[GW (G₀W₀@PBE)] Ge4SSe2Te (Pm, monoclinic): computed energy band gap = 1.05 eV
[PBE0@PBE] cristobalite-type boron arsenate (I-4, tetragonal), (100) surface, 6.9 Å film: electron affinity (EA) = 2.48 eV
[rev-vdW-DF2] Cd10SSe9 (P1, triclinic), neutral Se_i, 40-atom cell, from the pure elements (remark: doubtful: it includes the strain energy of another functional's geometry): formation enthalpy = 1.99 eV
[PBE] AlInS3 (R-3, rhombohedral), Cd_In, 25% Cd (remark: doubtful): unit-cell edge length c = 17.31 Å
[WC] CuIr (P-6m2, hexagonal), (11-20) surface, 4.0 Å film: density of states within about 0.2 eV of the Fermi energy = 1.077 states/eV per atom
[HSE03] cesium perrhenate (Fddd, orthorhombic), W_Re, 1 in 4: computed widest DOS gap near the Fermi level E_F = 4.177 eV, computed electronic gap between occupied and empty levels = 0.672 eV, M_tot per cell = 1 μ_B, maximum local spin moment = 0.252 μ_B
[rVV10] Ge2S3Sb6SnTe9 (Cm, monoclinic): ρ = 5.680 g/cm^3, mean NN distance = 2.954 Å, lattice parameter along the a axis = 7.393 Å, length of lattice vector b = 12.82 Å, unit-cell edge length c = 14.04 Å, β (conventional cell) = 100.3 deg
[PBE] β-TaNO (P21/c), Ge substituting for N, 1 in 8: lattice parameter along the a axis = 5.100 Å, length of lattice vector b = 5.224 Å, unit-cell edge length c = 5.421 Å, average distance from the dopant site to its 4 nearest neighbors = 2.336 Å, relative change in volume per atom = 7.028 %
[PET-MAD-S 1.6 (machine-learned potential)] AuCuSn2 (Imm2, orthorhombic): E_form = -0.05 eV/atom
[SevenNet-l3i5 (machine-learned potential)] AsNbPTa (Imm2, orthorhombic), (010) surface, 3.4 Å film: γ_surf = 1.61 J/m^2
[LDA] CaGe2MgSi2 (R3m, rhombohedral), Sn_Ge (site 2 of 2), 1 in 8: density of states within about 0.4 eV of the Fermi energy = 0.237 states/eV per atom
[rev-vdW-DF2] CNb2P MAX phase, Ta_Nb, 1 in 16: density of states within about 0.4 eV of the Fermi energy = 0.341 states/eV per atom
[PBEsol] hafnium silicate (I41/amd, tetragonal), Y_Hf, 1 in 6: lattice parameter along the a axis = 6.615 Å, unit-cell edge length c = 5.993 Å, average distance from the dopant site to its 8 nearest neighbors = 2.279 Å, relative change in volume per atom = 2.182 %
[r²SCAN] Ba2O9SrTi3 (Pm, monoclinic): lattice parameter along the a axis = 5.663 Å, length of lattice vector b = 3.956 Å, unit-cell edge length c = 8.921 Å
[PBE] Ge4SSe3, 2D sheet: E_form = -0.21 eV/atom
[PBE+D3(BJ)] BiInSe2Te (R3m, rhombohedral), 2D sheet, 1 layer: mean NN distance = 2.874 Å, height difference Δz between the highest and lowest atoms = 6.796 Å, lattice parameter along the a axis = 4.142 Å